We ran r²SCAN on Ga3AlN3Sb (space group R3m) and found that its density is 5.466 g/cc, its mean NN distance is 2.036 Å, its lattice constant a is 3.149 Å, its c-axis lattice parameter is 42.46 Å and its ⟨d⟩ from the N site to its 4 NNs is 1.937 Å.
When CaCu₂SiAs (space group I4mm) is calculated with r²SCAN, the density is 5.370 g/cc, the mean NN distance is 2.510 Å, the lattice constant a is 4.055 Å, the c-axis lattice parameter is 10.16 Å and the ⟨d⟩ from the Cu site to its 4 NNs is 2.432 Å.
When NaCd₂InSe₃S (space group Cm) is calculated with r²SCAN, the density is 4.574 g/cc, the mean NN distance is 2.571 Å, the lattice constant a is 8.909 Å, the lattice parameter b is 8.811 Å, the c-axis lattice parameter is 7.299 Å and the conventional unit cell angle β is 126.8 degrees.
When YTeF (space group P6₃mc) is calculated with r²SCAN, the density is 5.385 g/cc, the mean NN distance is 2.622 Å, the lattice constant a is 4.102 Å, the c-axis lattice parameter is 9.965 Å and the ⟨d⟩ from the Te site to its 10 NNs is 3.282 Å.